{"compound": "monoclinic ZrO2", "system": "substitutional Fe on the Zr site, charge -1, 5 unpaired electrons", "method": "r2SCAN", "Fe–O distance (5th nearest O atom) [angstrom]": 2.20, "k_stretch(Fe–O) for the 5th nearest O [eV/Å²]": -0.8, "Fe–O distance (6th nearest O atom) [angstrom]": 2.31, "k_stretch(Fe–O) for the 6th nearest O [eV/Å²]": -2.3, "Fe–O distance (7th nearest O atom) [angstrom]": 2.48, "k_stretch(Fe–O) for the 7th nearest O [eV/Å²]": -2.3}